Simulation summary

γ-indium(II) selenide (space group R3m); DD-RSH-CAM with spin-orbit coupling; computed lowest direct band-to-band transition energy minus band gap in DD-RSH-CAM: 0.00 eV
EuBr2 (space group P42/mnm); DFT-r2SCAN; mass density: 4.50 g/cc; decomposition energy (negative if stable): 36 meV atom⁻¹; cohesive energy (E$_{coh}$): 3.90 eV/atom [experimental value: EuBr2 (P4/n): density 5.44 g/cm³]
BeB2O4 (space group R-3); DD-r2SCANH; excess of the smallest direct bandgap over the fundamental bandgap at the DD-r2SCANH level: 0.00 eV
MgSn$_{2}$F$_{6}$ (space group P2$_{1}$/c); a learned potential, quasi-harmonic to first order, on a structure that the potential relaxed and DFT didn't; average linear thermal expansion coefficient at 300 K (machine-learning potential): 33.8 10⁻⁶/K; (∂P/∂T)_V at 300 K from a machine-learned interatomic potential: 1.07 MPa/K
CsFe$_{2}$VO$_{6}$ (space group P2$_{1}$); the learned potential PET-OMATPES, at its own relaxed structure and not DFT's; MLIP-relaxed volume: 19.70 Å³ per atom; formation energy from a machine learning potential at its own optimized geometries: -1.869 eV/atom; MLIP energy above competing phases (MLIP-relaxed structures): 139 meV atom⁻¹
RbEuV2O7 (space group R3); DFT-PBEsol; f → unoccupied band transition energy within Hubbard-I: 7.5 eV
HfNbN2 (space group P4/mmm), no spin; DFT-r2SCAN; incompressibility: 300 GPa
NaCrCl$_{3}$ (space group Cc), transition: Curie; PBE+U fit to orders, mean field; T$_{C}$^MFA (total-energy mapping): 100 K
Mg4InSbTe4 (space group R3m); DFT-r2SCAN; heat of formation: -0.88 eV/atom
LuCoGa$_{4}$Al (space group P4/mmm); DFT-r2SCAN; heat of formation: -0.42 eV/atom
SrCa$_{2}$MoO$_{6}$ (space group R3); DFT-r2SCAN; computed bandgap: 3.03 eV
Ti$_{3}$Fe$_{9}$Si$_{4}$ (space group Pm$\bar{3}$m); DFT-r2SCAN; heat of formation: -0.40 eV/atom
Sr3Fe2RuO9 (space group P4/mmm); DFT-r2SCAN; mass density: 5.87 g/cc; decomposition energy (negative if stable): 31 meV atom⁻¹; cohesive energy (E$_{coh}$): 5.32 eV/atom; DOS(E$_{F}$): 0.18 per eV per atom
Ba$_{2}$Sn (space group Fm$\bar{3}$m); DFT-r2SCAN; heat of formation: -0.72 eV/atom
calcite-type vanadium(III) borate (space group R$\bar{3}$c); DFT-HSE06; computed bandgap: 2.80 eV
ZnP$_{2}$O$_{6}$ (zinc metaphosphate) (space group Aea2); DD-r2SCANH with spin-orbit coupling; excess of the smallest direct bandgap over the fundamental bandgap at the DD-r2SCANH level: 0.00 eV